Calculated properties

At the LC-ωPBE-D3(BJ)/SMD//B3LYP-D4 level, the aqueous cleavage of the Zr-O bond of Zr(OH)2F-OZr(OH)3 (a cluster model of ZrO2) by HF2⁻ (3 further explicit waters, etchant at 1 mol/L, a path on which the metal first binds the new group) (remark: this method missed its lab check; includes the metal's uptake of water; the metal may hold too few waters; forms with a further bridge, which can be much lower, were left out) shows a ΔG_PC relative to isolated reactants (T = 25 °C) of -136.5 kJ mol⁻¹. According to ωB97M-V/SMD//B3LYP-D4, the cleavage of the Ge–O bond by H₂O₂ (O–O bond retained) in water for the Ge(OH)₂F-OGe(OH)₃ cluster model of GeO₂ (3 additional explicit H₂O, etchant at 1 mol L⁻¹, associative reaction path) (remark: this method missed its lab check) has a ΔG_PC relative to isolated reactants (T = 25 °C) of 31.1 kJ mol⁻¹. According to DLPNO-CCSD(T)/CBS//B3LYP-D4 plus ωB97M-V/SMD solvation, the aqueous cleavage of the Si-F bond of Si(OH)2F-F by acid hydrolysis with H3O⁺ (3 further explicit waters, etchant at 1 mol/L, associative path) (remark: this method missed its lab check; probably too high, as the hydronium must stay beside the bond) has a ΔG_PC relative to isolated reactants (T = 25 °C) of 69.0 kJ mol⁻¹. At the r2SCAN-D4/SMD//B3LYP-D4 level, Si–N bond cleavage by F⁻ in the silicon nitride cluster model Si(NHSiH₃)₂(NH₂)-NHSiH₃ in aqueous solution (3 additional explicit H₂O, etchant at 1 mol L⁻¹, associative reaction path) (remark: this method missed its lab check) shows a ΔG_PC relative to isolated reactants (T = 25 °C) of -11.2 kJ mol⁻¹. At the DLPNO-CCSD(T)/CBS//B3LYP-D4 plus ωB97M-V/SMD solvation level, OH⁻-induced Si–Si cleavage of Si(SiH₃)(OH)₂-SiH₃ in water (cluster model for Si) (3 additional explicit H₂O, etchant at 1 mol L⁻¹, associative reaction path) (remark: this method missed its lab check) shows a ΔG_PC relative to isolated reactants (T = 25 °C) of -121.6 kJ mol⁻¹. According to ωB97M-V/C-PCM//B3LYP-D4, F⁻-assisted hydrolysis of the Si–N bond in the silicon nitride cluster model Si(NH₂)₃-NHSiH₃ in aqueous solution (3 additional explicit H₂O, etchant at 1 mol L⁻¹, associative reaction path) (remark: this method missed its lab check) has a ΔG_PC relative to isolated reactants (T = 25 °C) of -8.2 kJ mol⁻¹. According to ωB97M-V/C-PCM//B3LYP-D4, the aqueous cleavage of the Si-N bond of Si(NH2)2F-NHSiH3 (a cluster model of silicon nitride) by acetic acid (3 additional explicit H₂O, etchant at 1 mol L⁻¹, associative reaction path) (remark: this method missed its lab check) has a ΔG_PC relative to isolated reactants (T = 25 °C) of -35.6 kJ mol⁻¹. At the r2SCAN-D4/SMD//B3LYP-D4 level, the cleavage of the Si-H bond in Si(OH)₂F-H by aqueous F⁻ (3 additional explicit H₂O, etchant at 1 mol L⁻¹, associative reaction path) (remark: this method missed its lab check) shows a ΔG_PC relative to isolated reactants (T = 25 °C) of -93.9 kJ mol⁻¹. According to ωB97M-V/C-PCM//B3LYP-D4, the two-HF pathway for Si–N cleavage of the silicon nitride model cluster SiF₃-NHSiH₃ in water (with 3 extra water molecules treated explicitly, 1 mol L⁻¹ preassembled etchant, via an associative pathway) (remark: this method missed its lab check) has a ΔG_PC relative to isolated reactants (T = 25 °C) of -67.1 kJ mol⁻¹. At the r2SCAN-D4/SMD//B3LYP-D4 level, the aqueous cleavage of the Hf-O bond of Hf(OH)3-OTi(OH)3 (a cluster model of doped or mixed HfO2) by F⁻ (3 extra explicit H2O, [etchant] = 1 M, incoming ligand coordinates to the metal first) (remark: this method missed its lab check; includes the metal's uptake of water; the metal may hold too few waters; forms with a further bridge, which can be much lower, were left out) shows a ΔG_PC relative to isolated reactants (T = 25 °C) of -44.2 kJ mol⁻¹. At the PBE0-D3(BJ)/SMD//B3LYP-D4 level, the aqueous cleavage of the Sc-N bond of Sc(OH)2(H2O)-NHSc(OH)2(H2O) (a cluster model of ScN) by H2O2 (keeping its O-O bond) (3 extra explicit H2O, [etchant] = 1 M, incoming ligand coordinates to the metal first) (remark: this method missed its lab check; includes the metal's uptake of water; the metal may hold too few waters; forms with a further bridge, which can be much lower, were left out) shows a ΔG_PC relative to isolated reactants (T = 25 °C) of -107.3 kJ mol⁻¹. At the ωB97M-V/SMD//B3LYP-D4 level, the aqueous cleavage of the B-O bond of B(OH)2-OSi(OH)3 (a cluster model of borosilicate glass) by two HF (with 3 extra water molecules treated explicitly, 1 mol L⁻¹ preassembled etchant, via an associative pathway) (remark: this method missed its lab check) shows a ΔG_PC relative to isolated reactants (T = 25 °C) of -2.4 kJ mol⁻¹.